{"compound": "Cu6PtO8", "space_group": "P-1", "system": "(100) surface", "method": "r²SCAN", "remark": "may be polar", "surface energy γ [J/m2]": 1.23}
{"compound": "Lu12NO41PZr11", "space_group": "Cm, no. 8", "system": "(101) surface plane", "method": "r²SCAN", "surface energy γ [J/m2]": 1.29}
{"compound": "Ge3O24Se8Sn", "space_group": "R-3, no. 148", "system": "(02-21) surface plane", "method": "r2SCAN+rVV10", "surface energy γ [J/m2]": 0.94}
{"compound": "Na8Al6HSi6O26F", "space_group": "P1", "system": "(1-11) surface", "method": "r²SCAN", "remark": "may be polar", "surface energy γ [J/m2]": 1.16}